First-principles data

## SnP2O6F2 (P-3, No. 147)
PBEsol+D3 results
remark: doubtful: it includes the strain energy of another functional's geometry
ΔH_f: -2.25 eV atom⁻¹

## ZnCoO2 (Pmmm)
DFT (r2SCAN) results
remark: doubtful: it includes the strain energy of another functional's geometry
ΔH_f: -1.30 eV atom⁻¹

## C4H4As8 (P2_1/c, No. 14)
SevenNet-l3i5+D3(BJ) (machine-learned potential) results
remark: doubtful: it relaxed to a cell whose proportions differ from the given one's by over 8%
ΔH_f: 0.23 eV atom⁻¹

## W5Te8 (C2/m, No. 12)
DFT-PBEsol results
ΔH_f: 0.10 eV atom⁻¹

## Ta4Hf4TeSe3 (I4mm, No. 107)
HSE06+D3(BJ) results
ΔH_f: -0.83 eV atom⁻¹

## IrFe3 (Immm, No. 71)
vdW-DF-C09 results
remark: doubtful: it includes the strain energy of another functional's geometry
ΔH_f: 0.00 eV atom⁻¹

## LaLu2O4 (Cmcm)
DFT-PBEsol results
ΔH_f: -3.33 eV atom⁻¹

## BiZnPbH (P3m1, No. 156)
DFT-PBEsol results
ΔH_f: 0.16 eV atom⁻¹

## AgLiB2S4 (I-4, No. 82)
r²SCAN+D3(BJ) results
remark: doubtful: it includes the strain energy of another functional's geometry
ΔH_f: -0.69 eV atom⁻¹

## Sn2CdPb2S5 (R3m, No. 160)
DFT (r2SCAN) results
ΔH_f: -0.56 eV atom⁻¹

## GaNi2Pt (I-4m2, No. 119)
MACE-MPA-0 (machine-learned potential) results
ΔH_f: -0.37 eV atom⁻¹

## AlTa2Se2 (R-3m, No. 166)
r²SCAN-L results
remark: doubtful: it includes the strain energy of another functional's geometry
ΔH_f: -0.40 eV atom⁻¹

## Ga2InBP4 (Imm2, No. 44)
DFT (r2SCAN) results
ΔH_f: -0.24 eV atom⁻¹

## Ti5Te8 (C2/m, No. 12)
MACE-MPA-0 (machine-learned potential) results
ΔH_f: -0.76 eV atom⁻¹

## Pt8VNb3 (Immm, No. 71)
DFT-PBEsol results
ΔH_f: -0.61 eV atom⁻¹

## CoPtRu2Al4 (P4mm)
DFT (r2SCAN) results
ΔH_f: -0.77 eV atom⁻¹

## Pt3Fe8Ni (P2/m, No. 10)
hybrid DFT (HSE06) results
ΔH_f: -0.37 eV atom⁻¹

## Y2La4Ge3Se3 (C2/m, No. 12)
r²SCAN+D3(BJ)+SOC results
remark: doubtful: it includes the strain energy of another functional's geometry
ΔH_f: -1.66 eV atom⁻¹

## TiCoIrAg (P4222)
N12 results
remark: doubtful: it includes the strain energy of another functional's geometry
ΔH_f: -0.11 eV atom⁻¹

## Ni2Cu2RhTa (Imm2, No. 44)
DFT-PBEsol results
ΔH_f: -0.22 eV atom⁻¹

## In5Ni2Zr (I4/mmm, No. 139)
DFT (r2SCAN) results
ΔH_f: -0.24 eV atom⁻¹

## AlYCu2 (Fm-3m)
hybrid DFT (HSE06) results
ΔH_f: -0.41 eV atom⁻¹

## In4NP2As (Pmm2, No. 25)
mBEEF results
ΔH_f: -0.14 eV atom⁻¹

## Bi2CaCu2Na2 (R-3m, No. 166)
hybrid DFT (HSE06) results
ΔH_f: -0.41 eV atom⁻¹